| Compound | Symmetry | System | Theory | Remark | Formation energy [eV] |
|---|---|---|---|---|---|
| Ga6Ti5Hf | Immm | neutral Ti on the Ga site (next to 4 Ga, 1 Hf and 7 Ti), relative to the pure elements, supercell of 36 atoms | MACE-MPA-0 (machine-learned potential) | - | 1.01 |
| LaPtNiAl | R3m | neutral Ni-on-Pt antisite, 32-atom cell, from the pure elements | HSE06 | doubtful: it includes the strain energy of another functional's geometry | 1.60 |
| La4PoTe3 | Pm-3m | neutral vacant La site (next to 6 Te), relative to the pure elements, supercell of 32 atoms | LDA | doubtful | 1.93 |
| AlAg14Mg | Amm2 | neutral vacant Ag site (site 4 of 7), relative to the pure elements, supercell of 32 atoms | PBEsol | - | 0.89 |
| ZnTi2Sb3 | P-4m2 | neutral Zn on the Sb site (5-fold site), relative to the pure elements, supercell of 24 atoms | PBEsol | - | 1.73 |
| AlIn7As8 | Pmm2 | neutral As on the In site (site 3 of 5), relative to the pure elements, supercell of 32 atoms | r2SCAN | - | 2.03 |
| AgMg2Ca3 | P4/mmm | neutral vacant Ca site (13-fold site), relative to the pure elements, supercell of 24 atoms | r2SCAN | - | 1.03 |
| RuZr2Ge2 | P4/mbm | neutral Ru self-interstitial, relative to the pure elements, supercell of 30 atoms | HSE06 | doubtful: it includes the strain energy of another functional's geometry | 1.22 |
| TiZr3Te8 | C2/m | neutral vacant Te site (site 3 of 4), relative to the pure elements, supercell of 24 atoms | rVV10 | - | 2.77 |
| GaPt6Ba2Ge | R-3m | neutral vacant Ba site, relative to the pure elements, supercell of 30 atoms | MACE-MPA-0 (machine-learned potential) | - | 3.93 |
| Pd6Ba2BSb | C2/m | neutral B self-interstitial, relative to the pure elements, supercell of 30 atoms | BEEF-vdW | doubtful: it includes the strain energy of another functional's geometry | 1.19 |
| Mn3V2Ta | P4/mmm | neutral Ta on the vanadium site, relative to the pure elements, supercell of 24 atoms | PBEsol | - | 0.29 |
| CaNi2P2O8 | R-3 | neutral O vacancy (1-fold site), 52-atom cell, from the pure elements | LDA | doubtful: it includes the strain energy of another functional's geometry | 4.28 |
| Rh3RuCa2Si4 | P-4m2 | neutral Ru self-interstitial, relative to the pure elements, supercell of 30 atoms | HSE06 | doubtful: it includes the strain energy of another functional's geometry | 1.43 |
| CuNi4Ta | F-43m | neutral vacant Cu site, relative to the pure elements, supercell of 24 atoms | r2SCAN | - | 1.84 |
| Al5GaAs3Sb3 | Cm | neutral vacant Sb site (site 3 of 3), relative to the pure elements, supercell of 24 atoms | r2SCAN | doubtful | 3.59 |
| Ga3InS4 | R3m | neutral Ga self-interstitial, relative to the pure elements, supercell of 32 atoms | r2SCAN+D3(BJ) | - | 2.20 |
| Ti2MgC | P63/mmc | neutral vacant Mg site, relative to the pure elements, supercell of 32 atoms | PBEsol | - | 1.73 |
| Cd2KCsP2 | P-3m1 | neutral vacant P site, relative to the pure elements, supercell of 24 atoms | vdW-DF-cx | doubtful: it includes the strain energy of another functional's geometry | 2.40 |
| TiHf2S6 | - | neutral S on the Hf site in a sheet, relative to the pure elements, supercell of 36 atoms | LDA | doubtful: it includes the strain energy of another functional's geometry | 5.83 |
| SnSi2Ge3 | Pmm2 | neutral Ge vacancy (site 6 of 6), 24-atom cell, from the pure elements | r2SCAN | - | 2.74 |
| Al3In5PSb7 | Pm | neutral vacant Sb site (site 2 of 7), relative to the pure elements, supercell of 32 atoms | PET-OMAD-S+D3(BJ) (machine-learned potential) | - | 2.37 |
| Ga4InPSb4 | R3m | neutral P on the Sb site (site 3 of 4), relative to the pure elements, supercell of 30 atoms | PBEsol | doubtful: it relaxed to a cell whose proportions differ from the given one's by over 8% | -0.24 |
| In6Ag6Ca | C2/m | neutral C interstitial, relative to the pure elements, supercell of 26 atoms | HSE06 | doubtful: it includes the strain energy of another functional's geometry | 3.81 |
| Zr2Hf2O | P4/mmm | neutral vacant Hf site (14-fold site), relative to the pure elements, supercell of 40 atoms | r2SCAN | doubtful | 2.55 |
| Ga8AsSb7 | Amm2 | neutral As self-interstitial, relative to the pure elements, supercell of 32 atoms | LDA | doubtful: it includes the strain energy of another functional's geometry | 2.09 |
| RhTaZr2 | P4/mmm | neutral Zr on the Ta site, relative to the pure elements, supercell of 32 atoms | HSE06 | doubtful: it includes the strain energy of another functional's geometry | 0.06 |
| RuTiSi | Pnma | neutral vacant Ti site, relative to the pure elements, supercell of 24 atoms | rSCAN | doubtful: it includes the strain energy of another functional's geometry | 4.06 |
| ZnK2Te2 | C2/c | neutral vacant Zn site, relative to the pure elements, supercell of 30 atoms | vdW-DF-C09 | doubtful: it includes the strain energy of another functional's geometry | 2.35 |
| CrIr2Rh | P4/mmm | neutral Rh vacancy, 32-atom cell, from the pure elements | r2SCAN | - | 2.78 |
| Ga2Se3 | C2/m | neutral Se vacancy (site 1 of 3), 30-atom cell, Ga-rich | rVV10 | - | 1.18 |
| Zr5P2S4 | R-3m | neutral vacant Zr site (site 3 of 3), relative to the pure elements, supercell of 33 atoms | LDA | doubtful: it includes the strain energy of another functional's geometry | 5.99 |